We ran r2SCAN on Hf4GeAs (P4/mcc) and found that its nearest neighbours (As–As) is 2.68 Å, its nearest neighbours (Ge–Ge) is 2.68 Å and its nearest neighbours (Hf–Ge) is 2.81 Å.

When Cs5IBr4 (Immm) is calculated with r2SCAN+rVV10, the energy above hull is 47 meV/atom, the cohesive energy is 3.09 eV/atom, the density is 3.77 g/cm³ and the formation energy with spin-orbit coupling is -1.957 eV/atom.